## GaAlP2 in P-4m2, -2.4% biaxial strain in the (110) plane, other dimensions held
DFT (PBEsol) results
E_strain: 15.31 meV per atom
average in-plane stress (tensile positive): -5.171 GPa